First-principles data

| Crystal | Case | Method | Remark | Segregation energy from the same defect in bulk RhAl (negative if bound) [eV] |
|---|---|---|---|---|
| Rh vacancy migration along the Σ3 [1$\bar{1}$0](111) symmetric tilt GB of RhAl (CsCl structure) | - | PBEsol | not checked against measurements | -0.21 |
| diffusion of the Al vacancy along the coincidence interface of RhAl(110) with O-terminated α-quartz SiO2(0001) | matched at 10:6 surface cells, rotated by 0°, SiO2 strained by 0.9% and -1.1% | PBEsol | the same calculation in r2SCAN missed its lab check; an idealized interface; metastable, as the host can rebuild around the defect | 1.14 |